Computed values

Calculations on Ag1 Ca1 Te2 [P6₃/mmc] with r²SCAN yield a density of 5.58 g/cm³, an energy relative to competing phases of 249 meV atom⁻¹, a cohesive energy of 3.13 eV/atom and a N(E_F) of 0.04 per eV per atom. Calculations on Ac1 In1 Te2 [I4₁/amd] with rev-vdW-DF2 yield a density of 6.49 g/cm³ and an energy relative to competing phases of 80 meV atom⁻¹.